{"formula": "amorphous HfO2 with 6.7 OH per nm²", "case": "surface O atom (bonded to H, and to Si of the adsorbate; accepting an H bond from O, donating an H bond to O; 0.8 Å below the adsorbate-free surface's top heavy atom) beside reacted SiH2 (turned into H3OSi (with OH from the slab, on O)), coverage 0.84 per nm²", "xc": "r²SCAN ΔSCF on r²SCAN+rVV10 geometries", "remark": "its lab check passed, but had no case like this; one small patch, and a learned potential made the glass; other products may be lower", "core-level O 1s binding energy (from the vacuum level of the adsorbate-free surface, calibrated to one measured line) [eV]": 536.27, "core-level O 1s binding-energy shift (relative to the substrate's own line) [eV]": 1.92, "initial-state part of the O 1s shift (relative to the substrate's own line) [eV]": 0.57, "final-state (screening) part of the O 1s shift (relative to the substrate's own line) [eV]": 1.35}
{"formula": "alpha-aluminum(III) oxide", "case": "defect pair of a F-on-O substitution and a F-on-O substitution, charge -1, spin 1/2, about C1 symmetry, nucleus: Al with 5 O at 1.84 to 2.06 Å, 2.61 Å from the atom with the most spin", "xc": "PBEsol on HSE06 geometries", "remark": "this charge is never the stable one", "quadrupole coupling eQVzz/h of ²⁷Al [MHz]": -7.99, "net spin on the atom (in its Voronoi cell) [electrons]": 0.191}